r2SCAN+rVV10 predicts that the reaction [C4H9O3P]* + MoO2Cl2 → Cl* + [C4H9O3P]MoO2Cl* at a full inhibitor layer of butylphosphonic acid (bound by BuPO3H2 → PC4H10O3* + H*; 2.8 per nm²), less one molecule per cell, on wurtzite-type CoO(0001) surface with a bridging OH coverage of 5.7 nm⁻² (model of the native oxide of Co) (lateral cell area: 1.40 nm²) (remark: not checked against measurements; other bonds change too) has a ΔE_rxn (separated reactants → adsorbed products) of -1.84 eV.
optB88-vdW//r2SCAN+rVV10 predicts that the reaction MoF6 → MoF4* + F* + F* at a full inhibitor layer of bis(dimethylamino)dimethylsilane (bound by SiMe2(NMe2)2 → SiC6H17N2* + ½ H2; 2.0 per nm²) on bare Mo(110) (1.54 nm² cell) (remark: not checked against measurements; the inhibitors move aside, over an unknown barrier) has a ΔE_rxn (separated reactants → adsorbed products) of -3.78 eV.
rev-vdW-DF2//r2SCAN+rVV10 predicts that the reaction Hf(NMe2)4 → Hf(NMe2)3* + NMe2* (Hf(NMe2)4 = tetrakis(dimethylamido)hafnium) at a full inhibitor layer of butanethiol (bound by BuSH → C4H9S* + H*; 3.6 per nm²), less one molecule per cell, on bare CoSi2(111) with the surface stacking sequence Si/Co/Si (lateral cell area: 1.10 nm²) (remark: not checked against measurements) has a ΔE_rxn (separated reactants → adsorbed products) of 0.51 eV.
optB88-vdW//r2SCAN+rVV10 gives the reaction O-H* + Ru(dmbd)(CO)3 → O-Ru(CO)3(dmbd·H)* (Ru(dmbd)(CO)3 = tricarbonyl(2,3-dimethylbutadiene)ruthenium) on HfO2(-111) (monoclinic, hydroxylated, terminal OH 2.3/nm², bridging OH 2.3/nm²) (lateral cell area: 1.31 nm²) (remark: not checked against measurements) an energy change from isolated reactants to adsorbed products, surface annealed of -0.56 eV.
rev-vdW-DF2//r2SCAN+rVV10 predicts that the reaction C5H14NSi* → CH2* + C4H12NSi* at a full inhibitor layer of (dimethylamino)trimethylsilane (bound by SiMe3(NMe2) → SiC5H14N* + ½ H2; 2.0 per nm²) on bare Cu(100) (1.01 nm² cell) (remark: r2SCAN+rVV10 missed its lab check on layers' densities and losses; the products may lie far above their lowest places) has an E_rxn, adsorbed final state of 1.00 eV.
rev-vdW-DF2//r2SCAN+rVV10 gives the reaction [C6H5N]H* + NiCp2 → [C6H5N]Ni(C5H5)* + CpH (NiCp2 = bis(cyclopentadienyl)nickel) at a full inhibitor layer of aniline (bound by aniline → C6H6N* + ½ H2; 4.5 per nm²), less one molecule per cell, on TiN (100), bare (lateral cell area: 1.78 nm²) (remark: not checked against measurements) an E(separated products) − E(separated reactants) of 0.53 eV.
optB88-vdW//r2SCAN+rVV10 gives the reaction GeCl4 → GeCl3* + Cl* (with one of the surface's OH pulled off it and onto the Ge, so that the unit has no bond to the surface) on amorphous Al2O3 surface with an OH density of 7.2 nm⁻² (lateral cell area: 1.11 nm²) (remark: not checked against measurements; a product has no bond to the surface, and might desorb; one patch of a glass that a learned potential made; the slab has a lower form) a ΔE_rxn (separated reactants → adsorbed products) of -1.09 eV.
optB88-vdW//r2SCAN+rVV10 gives the reaction [C6H5N]H* + HfCl4 → [C6H5N]HfCl3* + HCl at a full inhibitor layer of aniline (bound by aniline → C6H6N* + ½ H2; 2.7 per nm²), less one molecule per cell, on clean W(110) (lateral cell area: 1.48 nm²) (remark: not checked against measurements) an E(separated products) − E(separated reactants) of -0.81 eV.
HSE06-D3(BJ)//r2SCAN+rVV10 predicts that the reaction Ru(tmm)(CO)3 → Ru(tmm)(CO)2* + CO (Ru(tmm)(CO)3 = tricarbonyl(trimethylenemethane)ruthenium) at a full inhibitor layer of butylphosphonic acid (bound by BuPO3H2 + OH* → PC4H10O3* + H2O; 3.4 per nm²), less one molecule per cell, on amorphous MoO3, OH coverage 4.1 nm⁻² (native MoOx model) (lateral cell area: 1.46 nm²) (remark: not checked against measurements; a structure isn't fully relaxed; one patch of a glass that a learned potential made; the reference layer relaxed to a lower form) has an E(separated products) − E(separated reactants) of 1.81 eV.
optB88-vdW//r2SCAN+rVV10 predicts that the reaction MoCl5 → MoCl5* (between the inhibitors) at a full inhibitor layer of butylphosphonic acid (bound by BuPO3H2 → PC4H10O3* + ½ H2; 5.4 per nm²), less one molecule per cell, on clean Co(0001) (lateral cell area: 1.47 nm²) (remark: not checked against measurements; the inhibitors move aside, over an unknown barrier) has a ΔE_rxn (separated reactants → adsorbed products) of -1.12 eV.
ωB97M-V//r2SCAN+rVV10 gives the reaction C6H11* + H2 → C6H12 + H* at a full inhibitor layer of 3-hexyne (bound by hexyne + H* → C6H11*; 2.7 per nm²) on a-WO3 with 4.1 OH/nm² (W native oxide model) (lateral cell area: 1.46 nm²) (remark: r2SCAN+rVV10 missed its lab check on layers' densities and losses; one patch of a glass that a learned potential made) a ΔE_rxn (separated reactants → adsorbed products) of -0.45 eV, an E(separated products) − E(separated reactants) of -0.26 eV and a desorption energy of the gaseous by-product of 0.19 eV.
r2SCAN+rVV10 predicts that the reaction N-H* + HfCp(NMe2)3 → N-Hf(C5H5)(NMe2)2* + HNMe2 (HfCp(NMe2)3 = (cyclopentadienyl)tris(dimethylamido)hafnium) on (NH2 + H)/Si(100)-(2×1) (1 NH2 and 1 H per dimer, all NH2 on the same side of the row) (lateral cell area: 1.18 nm²) (remark: not checked against measurements) has a ΔE_rxn (separated reactants → adsorbed products) of -0.83 eV, an E(separated products) − E(separated reactants) of -0.65 eV and a desorption energy of the gaseous by-product of 0.18 eV.
optB88-vdW//r2SCAN+rVV10 predicts that the reaction O-H* + MoO2(acac)2 → O-MoO2(acac)* + Hacac (MoO2(acac)2 = bis(acetylacetonato)dioxomolybdenum) on hydroxylated monoclinic ZrO2(-111), with 4.5 bridging OH per nm² (1.33 nm² cell) (remark: not checked against measurements) has a ΔE_rxn (separated reactants → adsorbed products) of -2.71 eV, an E(separated products) − E(separated reactants) of -1.73 eV and a desorption energy of the gaseous by-product of 0.97 eV.
ωB97M-V//r2SCAN+rVV10 gives the reaction O-H* + MoOCl4 → O-MoOCl3* + HCl on amorphous InGaZnO4 with 6.9 OH per nm² (1.16 nm² cell) (remark: not checked against measurements; one patch of a glass that a learned potential made; other bonds change too; the slab has a lower form) an E(separated products) − E(separated reactants) of -1.72 eV.
optB88-vdW//r2SCAN+rVV10 gives the reaction MoO2Br2 → MoOBr2* + O* on distorted bare cubic TaN(100) surface (lateral cell area: 1.54 nm²) (remark: not checked against measurements; a structure isn't fully relaxed; its electronic state is in doubt; other bonds change too; the ideal slab's distortion is peculiar to this cell; the product is barely a minimum) a ΔE_rxn (separated reactants → adsorbed products) of -4.94 eV.
r2SCAN+rVV10 predicts that the reaction O-H* + Ru(EtCp)2 → O-Ru(EtCp)* + EtCpH (Ru(EtCp)2 = bis(ethylcyclopentadienyl)ruthenium) at a full inhibitor layer of bis(dimethylamino)dimethylsilane (bound by SiMe2(NMe2)2 + H* → SiC4H12N* + C2H7N; 1.9 per nm²) on Ru(0001) surface covered by disordered RuO2 with 3.8 OH/nm² (Ru native-oxide model) (lateral cell area: 1.57 nm²) (remark: not checked against measurements; one patch of a glass that a learned potential made) has an E(separated products) − E(separated reactants) of 1.15 eV.
optB88-vdW//r2SCAN+rVV10 gives the reaction O-H* + MoO2Cl2 → O-MoOCl2(OH)* on hydroxylated hexagonal La2O3(0001), with 10.0 OH per nm² (1.20 nm² cell) (remark: not checked against measurements; other bonds change too; the slab has a lower form; the surface has many forms, and lower ones may exist) a ΔE_rxn (separated reactants → adsorbed products) of -2.18 eV.
optB88-vdW//r2SCAN+rVV10 gives the reaction MoO2Cl2 → MoO2Cl* + Cl* on bare WC(0001), ending in W (0.88 nm² cell) (remark: not checked against measurements) an energy change from isolated reactants to adsorbed products, surface annealed of -5.09 eV.
r2SCAN+rVV10 gives the reaction GeCl4 → GeCl3* + Cl* (opening one of the surface's Si-Ge bonds) on Si0.5Ge0.5(100)-(2×1) slab with one H adsorbed on each atom of the surface dimers (lateral cell area: 1.22 nm²) (remark: not checked against measurements; one random arrangement of the alloy; other bonds change too) a ΔE_rxn (separated reactants → adsorbed products) of 0.34 eV.
rev-vdW-DF2//r2SCAN+rVV10 gives the reaction N-H* + Ru(C6H6)(chd) → N-Ru(C6H6)(chd·H)* (Ru(C6H6)(chd) = (benzene)(1,3-cyclohexadiene)ruthenium) on β-Si3N4(0001) slab carrying 6.0 OH and 6.0 NH surface groups per nm² (lateral cell area: 1.50 nm²) (remark: not checked against measurements; other bonds change too; the path runs on past a lower product; the slab has a lower form) a ΔE_rxn (separated reactants → adsorbed products) of 2.69 eV.
ωB97M-V//r2SCAN+rVV10 predicts that the reaction O-H* + HfCl4 → O-HfCl3* + HCl at a full inhibitor layer of phenylphosphonic acid (bound by PhPO3H2 + OH* → PC6H6O3* + H2O; 3.4 per nm²) on amorphous SiO2 surface with an OH density of 4.1 nm⁻² (lateral cell area: 1.45 nm²) (remark: not checked against measurements; a surface atom is drawn up, over an unknown barrier; one patch of a glass that a learned potential made; the slab has a lower form) has an E(separated products) − E(separated reactants) of -0.83 eV.
r2SCAN+rVV10 gives the reaction Ru(EtCp)2 → C14H17Ru* + H* (by C-H scission, on the surface's metal atoms; Ru(EtCp)2 = bis(ethylcyclopentadienyl)ruthenium) on bare (001) surface of tetragonal β-Mo2N-type W2N (lateral cell area: 1.46 nm²) (remark: not checked against measurements; its electronic state is in doubt; the slab has a lower form) an energy change from isolated reactants to adsorbed products, surface annealed of -4.94 eV.